Computed values

Within GGA-PBEsol, the (110) surface of Y5Ir4In (P4/mmm) (4.7 Å film) is found to have a work function φ of 3.33 eV.
Within GGA-PBEsol, a Sc3Zr2N4(10-11) slab (R-3m) (5.5 Å thick) is found to have a work function φ of 3.51 eV.
Within r²SCAN, a CoCu7(010) slab (P21/m) (6.2 Å thick) (remark: doubtful) is found to have a work function φ of 4.39 eV.
a LaNiGe2(110) slab (Pnma) (9.0 Å thick) was studied in HSE, where its work function φ equals 3.79 eV.